Q: What does TASK on r2SCAN geometries give for 3C-SiC (space group F-43m) doped with 3.0×10²¹ cm⁻³ N occupying 6.25% of the Si sites (ordered neutral dopants, r2SCAN lattice parameters of the pristine host, site symmetry 3m, spin-orbit coupling neglected) (remark: not checked against measurements; the valence band edge is ill-defined)?
A: The calculated mean energy of the majority-spin N p level in the gap (above the valence band edge) is 1.14 eV, the calculated bottom of the majority-spin N p level in the gap (above the valence band edge) is 0.86 eV, the calculated top of the majority-spin N p level in the gap (above the valence band edge) is 1.41 eV, the filling of the majority-spin N p level in the gap is 100 % and the share on N of the majority-spin N p level in the gap is 34 %.

Q: What does HSE06 on r2SCAN geometries give for P63mc 4H-SiC with 2.08% N occupancy of the Si sublattice (1.0×10²¹ cm⁻³) (neutral dopants periodically arranged on hexagonal sites (4 C neighbors, symmetry 3m), undoped lattice constants from r2SCAN, SOC omitted) (remark: not checked against measurements; another form is close in energy, and other methods may prefer it)?
A: The calculated mean energy of the majority-spin N p level in the gap (above the valence band edge) is 0.96 eV, the calculated bottom of the majority-spin N p level in the gap (above the valence band edge) is 0.96 eV, the calculated top of the majority-spin N p level in the gap (above the valence band edge) is 0.96 eV, the filling of the majority-spin N p level in the gap is 100 % and the share on N of the majority-spin N p level in the gap is 33 %.

Q: What does r2SCAN give for P63mc 4H-SiC with 2.78% N occupancy of the Si sublattice (1.3×10²¹ cm⁻³) (neutral dopants periodically arranged on quasi-cubic sites (4 C neighbors, C_s symmetry), undoped lattice constants from r2SCAN, SOC omitted) (remark: not checked against measurements; another form is close in energy, and other methods may prefer it; the valence band edge is ill-defined)?
A: The calculated mean energy of the majority-spin N p level in the gap (above the valence band edge) is 0.94 eV, the calculated bottom of the majority-spin N p level in the gap (above the valence band edge) is 0.67 eV, the calculated top of the majority-spin N p level in the gap (above the valence band edge) is 1.09 eV, the filling of the majority-spin N p level in the gap is 100 % and the share on N of the majority-spin N p level in the gap is 35 %.

Task: estimate the TASK on r2SCAN geometries result for 3C-SiC (F-43m) with N on 3.7% of the Si sites (1.8×10²¹ cm⁻³) (periodic array of neutral dopants, at the undoped r2SCAN lattice, site symmetry 3m, no spin-orbit coupling) (remark: not checked against measurements; the valence band edge is ill-defined).
Answer: calculated mean energy of the majority-spin N p level in the gap (above the valence band edge) 1.10 eV, calculated bottom of the majority-spin N p level in the gap (above the valence band edge) 0.65 eV, calculated top of the majority-spin N p level in the gap (above the valence band edge) 1.43 eV, filling of the majority-spin N p level in the gap 100 % and share on N of the majority-spin N p level in the gap 35 %